DFT results

Compound  Space group  System  Theory  Result
Y2Ti2GeSi  P4mm, no. 99  neutral Si vacancy, calculated in a cell of 24 atoms  rSCAN  density of states N(E) averaged over approximately EF ± 0.4 eV 0.952 states/eV per atom
Sn3Ge3N8  P-6  Bi substituting for Sn, 1 in 6  DFT (PBEsol)  substitution energy 2.75 eV